DFT results

r2SCAN meta-GGA run on rhombohedral Mg4Pt2PdAg (R-3m), (11-20) slab, 9.0 Å slab finished: density of electronic states g(E) within roughly 0.2 eV on either side of the Fermi level = 0.353 states/eV per atom
DFT-LDA run on orthorhombic Fe2NiB (Pnma), (1 0 0) slab, 7.9 Å slab finished: density of electronic states g(E) within roughly 0.2 eV on either side of the Fermi level = 0.977 states/eV per atom, spin polarization near the Fermi level = -34.93 %, largest local spin magnetic moment μ_spin = 2.738 Bohr magnetons
DFT-LDA run on tetragonal Cu2STe (P4mm), sheet, 1-layer (remark: doubtful) finished: density of electronic states g(E) within roughly 0.2 eV on either side of the Fermi level = 0.520 states/eV per atom
DFT-LDA run on cubic Rh3Ga (Pm-3m), (1 1 1) slab, 8.8 Å slab finished: density of electronic states g(E) within roughly 0.2 eV on either side of the Fermi level = 1.191 states/eV per atom
optB88-vdW run on TaAu5 (P-62m), (10-10) surface, 4.3 Å film finished: density of electronic states g(E) within roughly 0.2 eV on either side of the Fermi level = 1.252 states/eV per atom
HSE06 hybrid DFT run on CaRhSb2 (R3m), (11-20) surface, 6.4 Å film finished: density of electronic states g(E) within roughly 0.2 eV on either side of the Fermi level = 0.354 states/eV per atom
DFT-LDA run on rhombohedral SrZrPI (R3m), (11-20) slab, 4.0 Å slab finished: density of electronic states g(E) within roughly 0.2 eV on either side of the Fermi level = 1.210 states/eV per atom
SG4 run on orthorhombic RhPd5 (Cmmm) finished: density of electronic states g(E) within roughly 0.2 eV on either side of the Fermi level = 2.097 states/eV per atom
OFR2 run on monoclinic HfTi4MoN6 (C2/m), (1 0 0) slab, 13.6 Å slab finished: density of electronic states g(E) within roughly 0.2 eV on either side of the Fermi level = 0.376 states/eV per atom
PBEsol+U run on tetragonal ErSF (P4/nmm) (remark: not the ground state) finished: density of electronic states g(E) within roughly 0.2 eV on either side of the Fermi level = 1.586 states/eV per atom, spin polarization near the Fermi level = -84.02 %, largest local spin magnetic moment μ_spin = 2.698 Bohr magnetons
r²SCAN+SOC run on Hf4InC2As (P-6m2), (11-20) surface, 8.3 Å film finished: density of electronic states g(E) within roughly 0.2 eV on either side of the Fermi level = 0.432 states/eV per atom
optPBE-vdW run on Zr4Zn3Al (P4/mmm), (110) surface, 4.3 Å film finished: density of electronic states g(E) within roughly 0.2 eV on either side of the Fermi level = 1.353 states/eV per atom
HSE06 hybrid DFT run on Ba2MgAu6Al, (11-20) film, ~10 Å thick, indexed on the ordered crystal's axes, outermost Au replaced by Pt finished: density of electronic states g(E) within roughly 0.2 eV on either side of the Fermi level = 0.255 states/eV per atom
r2SCAN meta-GGA run on Hf3Ti2TaN6 (C2/m), (010) surface, 4.7 Å film finished: density of electronic states g(E) within roughly 0.2 eV on either side of the Fermi level = 0.627 states/eV per atom
BEEF-vdW run on LaIrGe2, (001) film, around 9 Å in thickness finished: density of electronic states g(E) within roughly 0.2 eV on either side of the Fermi level = 0.621 states/eV per atom
r2SCAN meta-GGA run on cubic MgAgCuIn (F-43m) finished: density of electronic states g(E) within roughly 0.2 eV on either side of the Fermi level = 0.196 states/eV per atom, average electron speed at the Fermi level = 14.27 10⁵ m/s